Calculated properties

PET-OMAD-S (machine-learned potential) gives the potassium tantalum oxide K3TaO8 in I-42m, No. 121 (+1.5% (001) biaxial strain) an average volume per atom of 15.3 Å3/atom.
LDA gives Y2GaAl3N6 in P3m1 a stiffness matrix element C13 of 101.2 GPa, a stiffness matrix element C33 of 489.1 GPa, a stiffness matrix element C44 of 109.7 GPa, a VRH Poisson's ratio of 0.278, an isotropic aggregate V_P of 8.184 km/s and a polycrystalline shear wave velocity of 4.535 km/s.
PBE predicts that a sheet of ordered Hf0.5Zr0.5SSe (biaxially strained in plane by +3%) has a calculated smallest valence-to-conduction band gap at the same k-point of 1.062 eV.
LDA gives rock-salt GaN (uniaxial strain ε = +0.8% along [111]) a calculated E_gap of 0.55 eV. In experiments on unstrained GaN (hexagonal, P63mc), the band gap is 3.4 eV.